Task: estimate the DFT-r2SCAN result for tetramanganese nitride in Pm-3m, no. 221 (remark: doubtful).
Answer: bulk modulus K 116 GPa

Task: estimate the HSEsol+SOC result for Na3ClBr2 in P-3m1, no. 164.
Answer: bulk modulus K 24 GPa

Task: estimate the PET-OMAD-S (machine-learned potential) result for Be2ZnS2Se in C222, no. 21.
Answer: bulk modulus K 90 GPa

Task: estimate the DFT-HSE06 result for CaCuZnGe2 (calcium copper zinc germanide) in I-4m2, no. 119.
Answer: bulk modulus K 73 GPa

Task: estimate the DFT-PBEsol result for La4PTe2Se in P2/m.
Answer: bulk modulus K 68 GPa

Task: estimate the PET-MAD-S 1.6 (machine-learned potential) result for SrCuAsF in P4/nmm.
Answer: bulk modulus K 69 GPa

Task: estimate the MACE-MPA-0 (machine-learned potential) result for Ba2NaO6Br in Fm-3m, no. 225.
Answer: bulk modulus K 71 GPa

Task: estimate the DFT-PBEsol result for Sc3ZrPd2 in P4/mmm.
Answer: bulk modulus K 99 GPa

Q: What does DFT-PBEsol give for MoPdSi (molybdenum palladium silicide) in Pnma, no. 62?
A: The bulk modulus K is 232 GPa.

Q: What does DFT-r2SCAN give for NbRh4Al intermetallic in F-43m, no. 216?
A: The bulk modulus K is 231 GPa.

Q: What does DFT-PBEsol give for Al3MoC4 (aluminum molybdenum carbide) in R-3m, no. 166?
A: The bulk modulus K is 230 GPa.

Q: What does PET-OMat-S (machine-learned potential) give for CrCo3 intermetallic in Pm-3m, no. 221?
A: The bulk modulus K is 124 GPa.